DFT results

the gas-phase addition CrO2Cl2 + BCl3 → CrO(BCl2O)Cl3 | transition-state theory with Eckart tunneling on ωB97M-V//ωB97X-D3(BJ) (remark: not checked against measurements; part of the path wasn't followed, so the barrier may be higher; may be far slower at low pressure) | base-10 logarithm of the high-pressure-limit probability of reaction per collision at 100 °C -15.4 | base-10 logarithm of the high-pressure-limit probability of reaction per collision at 200 °C -13.4 | base-10 logarithm of the high-pressure-limit probability of reaction per collision at 300 °C -12.1 | base-10 logarithm of the high-pressure-limit probability of reaction per collision at 400 °C -11.1
the gas-phase ligand exchange PtHCl(CO)2 + SiH4 → PtH2(CO)2 + SiH3Cl | transition-state theory with Eckart tunneling on ωB97M-V//ωB97X-D3(BJ) (remark: not checked against measurements) | base-10 logarithm of the high-pressure-limit probability of reaction per collision at 100 °C -13.6 | base-10 logarithm of the high-pressure-limit probability of reaction per collision at 200 °C -11.6 | base-10 logarithm of the high-pressure-limit probability of reaction per collision at 300 °C -10.3 | base-10 logarithm of the high-pressure-limit probability of reaction per collision at 400 °C -9.4